First-principles data

| compound | system | functional | remark | result |
|---|---|---|---|---|
| polar orthorhombic ZrO₂ (space group 29) with cation-site Gd at 6.25% and compensating O vacancies on 1.56% of the O sublattice | zero stress, single Zr₃₀Gd₂O₆₃ SQS, homogeneous polarization switching via the tetragonal phase | HSE06 on r²SCAN+rVV10 geometries | not checked against measurements | polarisation switching barrier 27.4 meV per formula unit |
| wurtzite Al0.75Sc0.25N with La on 8.33% of the cation sites | stress-free, one quasi-random Al32Sc12La4N48 cell, lowest unconstrained path found for polarization reversal in 48 formula units | r2SCAN | not checked against measurements | polarisation switching barrier 56.8 meV per formula unit |
| polar orthorhombic ZrO₂ with Ce substituting for 6.25% of the cations | (001) layer under equibiaxial strain of -2%, one Zr₃₀Ce₂O₆₄ special quasi-random cell, domain-wall-free switching with interchange of spacer and polar sublayers | LDA | not checked against measurements | polarisation switching barrier 23.9 meV per formula unit; ΔE(reversed − initial), same dopant site occupancy 0.0 meV per formula unit; spontaneous polarisation along c, taken as half the switched charge 57.9 μC cm⁻² |
| polar orthorhombic Hf₀.₅Zr₀.₅O₂ with C substituting for 3.12% of the cations | unstressed, one Zr₁₆Hf₁₅CO₆₄ SQS, uniform polarization inversion, SA-type oxygen displacement across the cation planes, Pbcm structure on the path | r²SCAN+rVV10 | not checked against measurements | polarisation switching barrier 206.0 meV per formula unit; ΔE(reversed − initial), same dopant site occupancy 0.4 meV per formula unit; spontaneous polarisation along c, taken as half the switched charge 69.6 μC cm⁻² |